Formula, Symmetry, Case, Functional, Remark, Result
SrErCuS3, Cmcm, "(001) surface, terminated by a half-occupied layer of SrCuS, with S beneath, from the bulk band edges", HSE06, 4f levels left out, E_vac − E_VBM 5.39 eV
PrTeCl, P4/nmm, "(001) surface, ending in Te over Pr, from the bulk band edges", HSE06, 4f levels left out, E_vac − E_VBM 6.01 eV
Zr2Co3Ir, R-3m, "(10-11) surface, terminated by a half-occupied layer of Co, with Zr beneath", r2SCAN, -, mean in-plane tensile surface stress 3.9 N/m
TaCrAlC, P63/mmc, random alloy, r2SCAN, -, "mixing energy 57.5 meV atom⁻¹; solid-solution interaction parameter W 0.460 eV per shared site; theoretical density 8.62 g/cc; deviation from Vegard's law, (V − V_Vegard)/V_Vegard 3.0 %"